Calculated properties

| Formula | System | Theory | Remark | Result |
|---|---|---|---|---|
| amorphous SiO₂ slab with a surface OH density of 4.1 nm⁻² bearing the O-Ru(CO)₃(tmm·H)* species from addition of Ru(tmm)(CO)₃ to O-H* | reaction Ru(CO)3(tmm·H)* + H2 → Ru(CO)2(tmm·H)(H2)* + CO, slab cell with a surface area of 1.45 nm² | optB88-vdW//r2SCAN+rVV10 | not checked against measurements; a lower path may exist; one patch of a glass that a learned potential made; the ligand could probably leave far faster unaided; the slab has a lower form | activation barrier (from the adsorbed state) 1.46 eV; transition-state energy (relative to the separated reactants) 1.34 eV |
| Si(100)-(2×1):F with one F on each dimer atom | etch step F2(g) → F (on a further Si) + F (on its neighbour Ge and a further Si), with the surface's Ge-Si parted (the first reaction of F2 near the Si-Ge back bond of (*Ge)(*Si)SiF2; once the site has reacted with 1 F2; Ge in place of one of the site's Si neighbours), A = 1.18 nm² per surface cell | HSE06-D3(BJ)//r2SCAN+rVV10 | r2SCAN+rVV10 missed its lab check on barriers; another bond may react more easily; the saddle may be that of another motion | activation barrier (from the adsorbed state) 0.04 eV; transition-state energy (relative to the separated reactants) 0.01 eV; reverse barrier 5.42 eV; overall barrier (largest rise from any state to a later one) 0.04 eV |